Within LDA, BaZrGe₂ in Pmn2₁ (under uniaxial strain of +1% in the [010] direction) is found to have a mean density of states in a window of roughly ±0.2 eV centred on EF of 0.607 states/eV per atom, an energy relative to the unstrained structure of 0.619 meV/atom and a uniaxial stress (tension positive) of 0.946 GPa.
Within PBEsol, PbGe7 in P3m1 is found to have a mean density of states in a window of roughly ±0.2 eV centred on EF of 0.128 states/eV per atom.
Within r²SCAN, Ba2CuSe3 in P-6 (at 3 GPa) (remark: doubtful: the average over energy may be far from the value at the Fermi level itself, and can even change the other way) is found to have a mean density of states in a window of roughly ±0.2 eV centred on EF of 0.979 states/eV per atom.
Within r²SCAN, NbMo5 in Cmmm is found to have a mean density of states in a window of roughly ±0.2 eV centred on EF of 0.507 states/eV per atom.